| Formula | Symmetry | System | Theory | Remark | Result |
|---|---|---|---|---|---|
| YAgSb₂ | P4/nmm, no. 129 | r2SCAN structure | DFT-r2SCAN | - | product ρλ of resistivity and mean free path (constant mean free path, along a) 17.9 ×10⁻¹⁶ Ω m²; product ρλ of resistivity and mean free path (constant mean free path, along c) 82.9 ×10⁻¹⁶ Ω m²; product ρλ of resistivity and mean free path (constant mean free path, from the conductivity's mean over directions) 24.3 ×10⁻¹⁶ Ω m² |
| trigonally bonded (sp²) a-BN | - | one Kr atom, at one cell's bottleneck, in a ring of 9 B and 9 N atoms, centred 2.07 Å from the nearest atom of the undisturbed glass, closest contact Kr to N 2.60 Å | transition-state theory on r²SCAN+rVV10 | not checked against measurements; the glass is a bond-switching model; bonds of the glass change; uncertain by an order of magnitude or more; a real film may be far more permeable | log10 of the permeability in mol/(m s Pa) (that cell's, dilute gas, 25 °C) -49.8; log10 of the permeability in mol/(m s Pa) (that cell's, dilute gas, 200 °C) -36.7; log10 of the permeability in mol/(m s Pa) (that cell's, dilute gas, 400 °C) -30.0 |